First-principles data

| formula | space group | case | theory | remark | result |
|---|---|---|---|---|---|
| τ-MnAl | P4/mmm | As substitutional on Al (As_Al), 1 out of 16 | HSE12s | doubtful | total magnetization of the cell 59.23 μ_B |
| Ga3AlP4 | P3m1 | neutral Ga vacancy (site 6 of 6), 48-atom cell | r2SCAN+D3(BJ) | doubtful | total magnetization of the cell 0.990 μ_B |
| In6PAs4Sb | P3m1 | neutral In vacancy defect (Vac_In) (site 2 of 6), 36-site supercell | r2SCAN | doubtful: the moment doesn't fit the electron count, so bands are partly filled on this k-mesh | total magnetization of the cell 1.667 μ_B; largest on-site spin moment 0.336 μ_B |
| ScGa3Al2N6 | P-4m2 | neutral N vacancy defect (Vac_N) (site 2 of 3), 48-site supercell | BEEF-vdW | doubtful: the moment doesn't fit the electron count, so bands are partly filled on this k-mesh | total magnetization of the cell 0.557 μ_B; largest on-site spin moment 0.088 μ_B |
| wadsleyite (Mg2SiO4) | Imma | In substituting for Si, 1 in 4 | r2SCAN+D3(BJ)-ATM | - | total magnetization of the cell 1 μ_B; largest on-site spin moment 0.589 μ_B |
| Ag3SbF12 | P-1 | neutral interstitial F (F_i), 32-site supercell | r2SCAN | doubtful | total magnetization of the cell 1 μ_B; largest on-site spin moment 0.588 μ_B |
| Ca3SiO | Imma | Ir substitutional on Ca (Ir_Ca) (10-fold site), 1 out of 18 | PBEsol | doubtful | total magnetization of the cell 0.209 μ_B; largest on-site spin moment 0.053 μ_B |
| NaLiPo | P4/nmm | Sb substitutional on Po (Sb_Po), 1 out of 8 | LDA | doubtful | total magnetization of the cell 0.002 μ_B; largest on-site spin moment 0.001 μ_B |
| MgMnF4 | P21/c | O substitutional on F (O_F) (next to 1 Mg and 2 Mn), 1 out of 24 | PBEsol | - | total magnetization of the cell 1 μ_B; largest on-site spin moment 4.298 μ_B |
| GdCuO2 | P63/mmc | Sc substitutional on Gd (Sc_Gd), 1 out of 8 | PBEsol | - | total magnetization of the cell 49 μ_B; largest on-site spin moment 6.838 μ_B |
| Pb3SnSe4 | Cmmm | Bi substitutional on Pb (Bi_Pb) (site 2 of 2), 16.7% Bi substitution | PBEsol | doubtful | total magnetization of the cell 0.140 μ_B; largest on-site spin moment 0.032 μ_B |
| wolframite NiWO4 | - | Al substitutional on W (Al_W), 25% Al substitution | r2SCAN+rVV10 | not the ground state | total magnetization of the cell 5 μ_B; largest on-site spin moment 1.567 μ_B |
| B-Nb2O5 | C2/c | Ni substitutional on Nb (Ni_Nb), 1 out of 8 | r2SCAN | - | total magnetization of the cell 1 μ_B; largest on-site spin moment 0.796 μ_B |
| chalcopyrite CuGaS2 | I-42d | Au substituting for Ga, 12.5% Au | PBEsol | doubtful | total magnetization of the cell 0.478 μ_B; largest on-site spin moment 0.038 μ_B |
| SrHOI | C2/m | neutral H vacancy defect (Vac_H), 32-site supercell | PBEsol | - | total magnetization of the cell 1 μ_B; largest on-site spin moment 0.580 μ_B |
| Rb2P3 | Fmmm | neutral P vacancy defect (Vac_P) (site 1 of 2), 30-site supercell | r2SCAN+D3(BJ) | - | total magnetization of the cell 1 μ_B; largest on-site spin moment 0.145 μ_B |
| Mg4Zn4S5Te3 | P3m1 | P substituting for S (site 3 of 5), 1 in 15 | r2SCAN | doubtful | total magnetization of the cell 0.250 μ_B; largest on-site spin moment 0.041 μ_B |
| Sn3S4Se2 | - | neutral Se vacancy defect (Vac_Se) in a sheet, 36-site supercell | PBEsol | doubtful | total magnetization of the cell 0.500 μ_B; largest on-site spin moment 0.036 μ_B |
| chalcopyrite MgGeP2 | - | Bi substitutional on Mg (Bi_Mg), 1 out of 10 | WC | doubtful: the moment doesn't fit the electron count, so bands are partly filled on this k-mesh | total magnetization of the cell 0.814 μ_B; largest on-site spin moment 0.242 μ_B |
| ZnSnSb2 | I-42d | Pb substituting for Zn, 1 in 10 | r2SCAN+rVV10 | doubtful | total magnetization of the cell 0.500 μ_B; largest on-site spin moment 0.047 μ_B |
| AgTlGeF6 | P312 | O substitutional on F (O_F), 16.7% O substitution | WC | - | total magnetization of the cell 1 μ_B; largest on-site spin moment 0.409 μ_B |
| Li2BaTiO4 | I-42m | neutral Ti-on-Li antisite defect (Ti_Li), 32-site supercell | r2SCAN | - | total magnetization of the cell 0.999 μ_B; largest on-site spin moment 0.456 μ_B |
| TaNbO5 | Cc | neutral O vacancy defect (Vac_O) (site 5 of 5), 28-site supercell | r2SCAN+rVV10 | - | total magnetization of the cell 2 μ_B; largest on-site spin moment 0.405 μ_B |
| Ga2Al4AsSb5 | Pmm2 | Ge substitutional on Ga (Ge_Ga), 1 out of 8 | PBEsol | doubtful | total magnetization of the cell 0.167 μ_B; largest on-site spin moment 0.019 μ_B |